At the r2SCAN+rVV10 level, Sc (0001) deposited on CaF$_{2}$ (110) (fluorite type) (remark: this method failed a lab check: a work of adhesion's change between two substrates) shows a work of separation (WoS) of 0.970 J/m^2, an effective work of adhesion min(W$_{sep}$, 2γ_metal) of 0.970 J/m^2 and a contact angle of 111 deg. At the r2SCAN+rVV10 level, YMg (100) (Pm$\bar{3}$m) on a ZrPtGe (100) (Pnma) substrate shows a work of interfacial separation of 3.62 J/m^2, a shortest interfacial contact distance of 2.89 Å and a ΔΦ (YMg relative to ZrPtGe) of -2.02 eV.